r2SCAN+U predicts that NaMoF6 (sodium molybdenum fluoride) (C2/m) has an opposite-spin valence band edge below the VBM of 3.01 eV and a conduction band edge splitting ΔE_c between spin channels of 0.54 eV.